First-principles data

We ran DFT-r2SCAN on C on Al's site in wurtzite AlN (P63mc) (net spin 0 μB at charge +1 and 1 μB at charge 0) (remark: from an extrapolated curve; such values missed their lab check) and found that its relaxation energy (charge 0, from the geometry of charge +1) is 2.41 eV. We ran DFT-PBEsol on monoclinic (P21/c) HfO2 with Y on 12.5% of the cation sites and compensating vacancies on 3.12% of the O sites (clamped to the polar phase's (001) plane at -2% biaxial strain, in its own lowest orientation, one quasi-random Hf28Y4O62 cell) (remark: not checked against measurements) and found that its energy relative to the polar Pca21 film is -16.7 meV per formula unit. We ran TASK on r²SCAN geometries on InGaZnO4 (R3m) with [Nb_In] = 7.7×10²⁰ cm⁻³ (6.25% of all In sites) (crystal with Ga and Zn in separate layers, periodic array of neutral dopants, at the undoped r2SCAN lattice, site symmetry 3m, no spin-orbit coupling) (remark: not checked against measurements; another form is close in energy, and other methods may prefer it; dopant states pin the Fermi level, so the carrier count is an estimate) and found that its Fermi level above the conduction band edge (undoped host with as many electrons in rigid bands) is 0.824 eV and its density of states at the Fermi level (undoped host with as many electrons in rigid bands) is 1.4e+21 per eV per cm³. We ran r²SCAN on HSE06 geometries on a substitutional selenium atom paired with a substitutional tin atom in silicon-I (charge +1, spin 1/2, about C3v symmetry) (remark: probably depends on the cell's size) and found that its net spin on all the Se atoms is 0.02 electrons, its net spin on all the Si atoms is 0.92 electrons and its net spin on all the Sn atoms is 0.06 electrons. When a freestanding 1.13-nm-thick (110)-oriented thin film of molybdenum disilicide (MoSi2) (I4/mmm) (5 atomic layers, with 5.6 Cl atoms/nm² adsorbed in an ordered layer on the top face) is calculated with DFT-r2SCAN (remark: not checked against measurements), the adsorption energy per Cl atom (against ½ Cl2, negative if bound, without zero-point energy) is -2.06 eV. We ran DFT-r2SCAN on NiSi2(111)/α-quartz SiO2(0001) coincidence interface with Si and O terminations respectively, S on a Si site (one solute atom per 0.88 nm², matched at 7:4 surface cells, rotated by 19.1°, SiO2 strained by 2.4% and 2.4%) (remark: this method missed its lab check; an idealized interface, with no sites tried inside the SiO2; the partner has distorted; the conductor would break within itself first; the bare oxygen-rich face may have a lower form) and found that its Rice-Wang change in the work of separation per solute atom (negative if embrittling) (solute on the NiSi2 fracture surface) is -1.35 eV and its change in the work of separation per area (solute on the NiSi2 fracture surface) is -0.25 J/m². When SiH3CH3* → CH3* + SiH3* on C54-TiSi2(111) (Si-terminated) with 4.4 CH3CH(CH3)O/nm² preadsorbed (1.36 nm² cell) is calculated with r²SCAN+rVV10//rev-vdW-DF2 (remark: the same calculation in rev-vdW-DF2 missed its lab check on clean surfaces' barriers; the surface itself rearranges; the layer rearranges into a higher form than its reference, and a lower one may exist; an adsorbed state may be short-lived; the layer has a lower arrangement that the search missed; counts from the reactant's rearranged layer; the top may be too high, as its layer is in a higher form than the reactant's; the search may have missed a lower arrangement of the layer), the reverse activation barrier from the separately adsorbed products is 1.19 eV. When the reaction Rh(CH2CHCHCH2)(Cp)* → Rh(cyclo[CCHCHCHCH])(CH2CHCHCH2)* + H* on Rh(111) precovered with 10.2 O per nm² (1.57 nm² cell) is calculated with harmonic transition-state theory on rev-vdW-DF2 (remark: this method missed its lab check on clean surfaces' barriers; an adsorbate's ring lies on the surface, and has nearly left its metal; only an estimate, as no saddle converged; may be too fast, as any rise to the separated fragments isn't counted), the log10 of the forward rate constant in s⁻¹ (200 °C) is 6.1, the log10 of the forward rate constant in s⁻¹ (300 °C) is 7.4 and the log10 of the forward rate constant in s⁻¹ (400 °C) is 8.3. We ran PBEsol ΔSCF on r²SCAN+rVV10 geometries on a Cl atom (in Cl5W; bonded to W; Cl-W 2.26 Å; one of 2 alike) of reacted WCl6 (split into Cl5W (on Hf and O) and Cl (on Hf)) on clean (-111) face of HfO2 in the monoclinic phase (coverage 0.76 per nm²) (remark: not checked against measurements; other products may be lower; less sure, as electrons probably drifted into a level that the hole pulls down) and found that its core-level Cl 2p3/2 binding-energy shift (relative to Cl bonded to W in gaseous WCl6) is -1.17 eV. When a surface O atom (bonded to Ga, and to Si of the adsorbate; level with the adsorbate-free surface's top heavy atom) beside the adsorbed product of the step O-H* + Si2Cl6 → O-Si(SiCl3)Cl2* + HCl (SiCl3 = trichlorosilyl) on OH/H2O-terminated GaN(0001) (3:1, one adsorbate on each top Ga atom) (coverage 0.95 per nm²) is calculated with PBEsol ΔSCF on r²SCAN+rVV10 geometries (remark: its lab check passed, but had no case like this; the slab has an unscreened polarization field; the surface is metastable, as it has a lower form; the slab's own field lowers the top's lines by roughly 0.2 eV against the substrate's; the product may have lower forms), the core-level O 1s binding energy (from the vacuum level of the adsorbate-free surface, calibrated to one measured line) is 535.94 eV. We ran PBE0-D3(BJ)/SMD//B3LYP-D4 on the aqueous cleavage of the In-N bond of InF2(H2O)-NHIn(OH)2(H2O) (a cluster model of InN) by HCl (3 further explicit waters, etchant at 1 mol/L, its parts already together, a path on which the metal first binds the new group) (remark: this method missed its lab check; includes the metal's uptake of water; the metal may hold too few waters; forms with a further bridge, which can be much lower, were left out) and found that its Gibbs energy of the reactant complex relative to the separated reactants (25 °C) is -82.9 kJ/mol, its Gibbs energy of the first transition state relative to the separated reactants (In-Cl forms, 25 °C) is -54.9 kJ/mol, its Gibbs energy of the intermediate relative to the separated reactants (with the bond whole and a new group other than water on the metal, 25 °C) is -105.7 kJ/mol, its Gibbs energy of the second transition state relative to the separated reactants (In-N breaks and H transfer, 25 °C) is -36.6 kJ/mol and its Gibbs energy of the product complex relative to the separated reactants (25 °C) is -105.1 kJ/mol. When an In vacancy near the interface of amorphous HfO2 on amorphous In2O3 (3.0 Å into the amorphous In2O3 from interface 1) is calculated with DFT-HSE06 (remark: one site in one model; a metastable level; includes a wider rearrangement of the stack; a broken-symmetry spin state; this method missed its lab check), the transition level above valence band of amorphous In2O3 (+3/+2) is 1.01 eV. When O-deficient orthorhombic Pca2_1 Hf0.5Zr0.5O2 with uncompensated vacancies on 3.12% of the O sites (clamped to the polar phase's (111) plane at +2% biaxial strain, in its own lowest orientation, one quasi-random Hf16Zr16O62 cell) is calculated with r²SCAN+rVV10, the effective coordination number of Hf is 6.6, the mean bond length of Hf is 2.143 Å, the effective coordination number of Zr is 6.3, the mean bond length of Zr is 2.150 Å, the effective coordination number of O is 3.4 and the mean bond length of O is 2.146 Å. When C on Se's site in MgZn7Se8 (F-43m) (an ordered alloy, on the 16e site with 3 Zn + 1 Mg neighbours at a mean 2.47 Å) is calculated with DD-RSH-CAM, the zero phonon line (electron capture at charge 0) is 2.16 eV, the relaxation energy (electron capture at charge 0) is 0.59 eV, the mean phonon energy (electron capture at charge 0) is 33 meV, the lower bound on the Huang Rhys factor (electron capture at charge 0) is 18.1, the classical barrier to nonradiative capture (electron capture at charge 0) is 1.04 eV and the emission peak if radiative (electron capture at charge 0) is 1.57 eV. When the WO(C2H5)F3* + H* → WOF3* + C2H6* step on the (110) surface of W is calculated with rev-vdW-DF2 (remark: this method missed its lab check), the activation barrier from the separately adsorbed reactants is 1.15 eV. When HfS2 (P-3m1) with 2.08% of the S sites occupied by N (6.2×10²⁰ cm⁻³) (bulk layered crystal, periodic array of neutral dopants, at the undoped r2SCAN+rVV10 lattice, no spin-orbit coupling) is calculated with HSE06 on r²SCAN+rVV10 geometries (remark: not checked against measurements), the shift of the valence band edge on doping (aligned at the host's cores) is 0.019 eV, the spectral weight kept by the valence band edge is 96 %, the share of the valence band edge on N is 0.2 %, the shift of the conduction band edge on doping (aligned at the host's cores) is 0.106 eV, the spectral weight kept by the conduction band edge is 95 % and the share of the conduction band edge on N is 0.3 %. We ran HSE06 at r²SCAN's lattice on silicon-site aluminum paired with oxygen-site fluorine in hafnon (hafnium orthosilicate) (charge 0, Cs symmetry, local vibrational mode: the only one, in a phonon gap) (remark: its lab check passed, but had no case like this; may lie within the host's longitudinal optical band) and found that its harmonic wavenumber is 584 cm-1. When CF2 on fluorinated anatase TiO2(001) exposing 4.7 terminal F per 100 Å² (coverage 0.78 per nm², intact) is calculated with r²SCAN+rVV10 (remark: distant slab atoms move, so it may depend on the cell's size; the real surface's reconstruction is left out; at best metastable, as a reacted form is lower in r2SCAN+rVV10), the net Bader charge on the adsorbate is 0.17 e and the vacuum level shift on adsorption is 0.09 eV. When an O atom (bonded to 1 In and 3 Ga; 3.48 Å from the defect) at an O vacancy (charge +2; the missing O was bonded to 1 In and 2 Ga; nearest metals Ga at 1.7 Å, Ga at 2.0 Å, In at 2.5 Å, Ga at 3.0 Å and Ga at 3.0 Å) in In-Ga-O in the amorphous phase (In:Ga at. ratio 1:2) is calculated with DFT-r2SCAN (remark: not checked against measurements; a learned potential made the glass; without the cell's charged background, about 0.2 eV higher per unit of positive charge; with the core hole its sign may differ), the initial-state O 1s binding-energy shift (relative to its element's mean in the defect-free film) is -0.12 eV and the initial-state O 1s binding-energy shift (relative to the same atom without the defect) is -0.03 eV. We ran DFT-HSE06 on a substitutional platinum atom in diamond (carbon) (in its lowest form at each charge) (remark: the spin is unsure) and found that its transition level above the valence band top at a hydrostatic volume change of -1.5% (0/-1) is 3.845 eV, its transition level above the valence band top at a hydrostatic volume change of +1.5% (0/-1) is 3.770 eV, its transition level above the valence band top at -2% biaxial strain in the (001) plane in the most favourable orientation (0/-1) is 3.983 eV, its transition level above the valence band top at +2% biaxial strain in the (001) plane in the most favourable orientation (0/-1) is 3.755 eV, its transition level above the valence band top at -1% strain under uniaxial stress along [110] in the most favourable orientation (0/-1) is 3.881 eV and its transition level above the valence band top at +1% strain under uniaxial stress along [110] in the most favourable orientation (0/-1) is 3.971 eV. When the band of the Si-O stretch of O bonded to Hf and Si (one mode per cell) at the reacting site before the step O-H* + O-HfCl3* → (O)2HfCl2* + HCl (earlier: HfCl4 binds at O-H and loses Cl as HCl) on amorphous SiO2 slab bearing 4.1 OH per square nanometer of surface (1.5 nm² cell) is calculated with r²SCAN+rVV10 (remark: such values missed their lab check in r2SCAN+rVV10; one small patch, and a learned potential made the glass), the harmonic wavenumber is 1080 cm-1 and the harmonic wavenumber with D in place of H is 1082 cm-1. When Si on Hf's site near the interface of amorphous HfO2 on amorphous In3GaZn2O8 (1.5 Å into the amorphous HfO2 from interface 1, at a site bonded to 6 O, Fermi level at the VBM of amorphous In3GaZn2O8, against Si and hcp Hf) is calculated with DFT-r2SCAN (remark: one site in one model; not checked against measurements), the formation energy (charge 0) is 3.91 eV. When cadmium-site chromium in sphalerite-type cadmium telluride (net spin 4 μB at charge 0 and 5 μB at charge -1) is calculated with HISS, the mass-weighted displacement ΔQ between the charge states (0/-1) is 4.09 amu^½ Å and the largest displacement of an atom between the charge states (0/-1) is 0.11 Å. We ran DFT-r2SCAN on the 102 O atoms in amorphous In-Ga-Zn oxide (In:Ga:Zn = 2:3:1) (defect-free, quenched sample 7) (remark: such values missed their lab check; a learned potential made the glass) and found that its mean size of the quadrupole coupling C_Q of ¹⁷O (over all) is 4.23 MHz, its mean size of the quadrupole coupling C_Q of ¹⁷O (over the 3 bonded to 2 metals) is 4.98 MHz, its mean size of the quadrupole coupling C_Q of ¹⁷O (over the 69 bonded to 3 metals) is 4.83 MHz and its mean size of the quadrupole coupling C_Q of ¹⁷O (over the 30 bonded to 4 metals) is 2.80 MHz.